First-principles data

| Crystal | System | Functional | Remark | Log10 of the uptake rate on Ru(0001) over that on Si3N4 (150 °C) | Log10 of the uptake rate on Ru(0001) over that on Si3N4 (250 °C) | Log10 of the uptake rate on Ru(0001) over that on Si3N4 (350 °C) |
|---|---|---|---|---|---|---|
| bare Ru(0001) surface versus an amorphous Si3N4 surface with 4.3 NH2 per nm² and 4.3 NH per nm² | initial uptake of bis(ethylcyclopentadienyl)ruthenium after the inhibitor hexamethyldisilazane (100 Pa; a layer with a one-molecule gap in each cell wherever it stays), precursor pressure at the surface 10 Pa | transition-state theory on optB88-vdW//r2SCAN+rVV10 (no better than guessing on published processes) | r2SCAN+rVV10 missed its lab check on sticking probabilities; first steps on ideal surfaces, not a film's selectivity; one patch of a glass that a learned potential made; the slab has a lower form; this approach missed its lab check on selectivity; uptake on Ru(0001) may be too high; uptake on Si3N4 is rough | 20.4 | 17.5 | 15.5 |